DFT results

formula & symmetry & case & method & remark & result \\
\hline
4H-CSi & P6_3mc, No. 186 & complex formed by titanium on the silicon site and a carbon monovacancy (Ti_Si–V_C), 4H polytype, charge -1, spin 1/2, on the hexagonal site of C and the quasi-cubic site of Si, about Cs symmetry, nucleus: Si with 3 C at 1.90 to 1.91 Å and 1 Ti at 2.63 Å, 2.63 Å from the atom with the most spin & PBEsol on HSE06 geometries & - & atomic spin population (Voronoi partitioning) 0.024 electrons \\
alpha-quartz O2Si & - & complex formed by boron on the silicon site and germanium on the silicon site (B_Si–Ge_Si), charge 0, spin 1/2, about C1 symmetry, nucleus: Si with 4 O at 1.61 to 1.62 Å, 4.35 Å from the atom with the most spin & DFT-HSE06 & - & atomic spin population (Voronoi partitioning) 0.000 electrons \\
diamond cubic Si & - & complex formed by substitutional germanium and substitutional zinc (Ge_Si–Zn_Si), charge +1, spin 3/2, about C3v symmetry, nucleus: Si with 3 Si at 2.34 Å and 1 Zn at 2.44 Å, 2.44 Å from the atom with the most spin, mean of 3 alike & DD-PBE0 on HSE06 geometries & the ground state is unsure; probably depends on the cell's size; sensitive to the k-mesh & atomic spin population (Voronoi partitioning) 0.202 electrons \\
monoclinic HfO2 & P2_1/c, No. 14 & complex formed by fluorine on the oxygen site and an oxygen monovacancy (F_O–V_O), charge -2, spin 1/2, on the O site with 4 Hf at a mean 2.20 Å and the O site with 3 Hf at a mean 2.08 Å, about C1 symmetry, nucleus: Hf with 6 O at 2.06 to 2.32 Å, with the most spin & r²SCAN on HSE06 geometries & - & atomic spin population (Voronoi partitioning) 0.217 electrons \\
A-type La2O3 & - & complex formed by an oxygen monovacancy and an oxygen monovacancy (V_O–V_O), charge -2, spin 1, on the O site with 6 La at a mean 2.73 Å and the O site with 4 La at a mean 2.39 Å, about Cs symmetry, nucleus: La with 6 O at 2.41 to 3.05 Å, with the most spin & DD-PBE0 on HSE06 geometries & - & atomic spin population (Voronoi partitioning) 0.477 electrons \\
alpha-Al2O3 & R-3c & F on O's site next to interstitial H, charge -1, spin 1/2, about C1 symmetry, nucleus: F with 2 Al at 1.82 to 1.95 Å and 1 H at 2.00 Å, part of the defect, 2.87 Å from the atom with the most spin & DFT-HSE06 & this charge is never the stable one & atomic spin population (Voronoi partitioning) 0.071 electrons; N_s↑ − N_s↓ in the atom's PAW sphere 0.003 electrons; p-orbital spin population in the atom's PAW sphere 0.033 electrons \\